Simulation summary

SnSe2 (tin diselenide) (#136) by DFT-PBEsol → theoretical density 5.578 g/cm^3, mean distance to the closest neighbouring atom 2.665 Å, cell parameter a 6.429 Å, unit-cell edge length c 3.985 Å, Se-site bond length averaged over the 3 nearest neighbours 2.702 Å [measured: SnSe2 (trigonal, P-3m1): density 6.01 g/cm³]